Compound & Symmetry & Theory & Result \\
\hline
VO & Amm2 & r²SCAN+U & energetic preference for ferromagnetism over the lowest-lying alternative ordering -450 meV per magnetic atom \\
tetragonal Fe₄Co₂IrPd & P4/mmm & DFT-r2SCAN & maximum local magnetic moment 3.24 μ_B; saturation magnetic polarisation Js 2.03 T; magnitude of the spin polarisation P at the Fermi energy 69 %; energetic preference for ferromagnetism over the lowest-lying alternative ordering 157.3 meV per magnetic atom \\
BaRh4Sb12 & Im-3 & DFT-r2SCAN & V/N 24.6 A^3/atom \\
NaTlCr2Cl6 & R3 & r²SCAN+rVV10 & calculated density 3.94 g/cm3; energy of cohesion 3.41 eV/atom; D(EF) 0.149 per eV per atom \\
cubic EuF₂ & Fm-3m & r²SCAN+U, with Eu²⁺ and U = 5 eV & position of the lowest unoccupied 4f level (r2SCAN+U) 15.6 eV; position of the highest occupied 4f level (r2SCAN+U) 4.9 eV \\
hexagonal Mn₂PCl & P-6m2 & r²SCAN+rVV10 & net magnetization 0.00 μB/atom \\
triclinic BaZrSe₃ & P-1 & mBJ & calculated TB-mBJ direct–fundamental bandgap difference ΔEg 0.03 eV \\
monoclinic ZnMnO(PO₄) & C2/c & r²SCAN+U & calculated density 4.25 g/cm3; signed distance to the hull of all other phases (positive above) 19 meV/atom \\
tetragonal Fe₂Ru₆AlSi₃ & P4/mmm & DFT-r2SCAN & maximum local magnetic moment 3.32 μ_B; saturation magnetic polarisation Js 0.00 T; magnitude of the spin polarisation P at the Fermi energy 0.0 %; energetic preference for ferromagnetism over the lowest-lying alternative ordering -28 meV per magnetic atom \\
TiRuO4 & I41md & DFT-r2SCAN & formation enthalpy -2.22 eV/atom \\
trigonal Nb₂CS₂ & P-3m1 & DFT-PBE & calculated density 4.90 g/cm3; signed distance to the hull of all other phases (positive above) 12 meV/atom; energy of cohesion 6.50 eV/atom; D(EF) 0.29 per eV per atom \\
body-centered cubic Ag₃PO₄ & - & DFT-HSE06 & calculated Eg^dir 1.91 eV \\